DFT results

compound, theory, remark, "log10(k∞,max/s⁻¹) at 200 °C", "log10(k∞,max/s⁻¹) at 300 °C", "log10(k∞,max/s⁻¹) at 400 °C"
gas-phase reaction NiCl2(PMe3)2 → NiCl(PMe3)2 + Cl, a collision-limit estimate on ωB97M(2)//PBE0-D3(BJ), not checked against measurements; a ground state's spin is unsure, -20.5, -13.8, -9.1
gas-phase reaction NbF4(NCO) → NbF4 + NCO, a collision-limit estimate on r²SCAN-D4//PBE0-D3(BJ), not checked against measurements, -23.7, -16.3, -11.0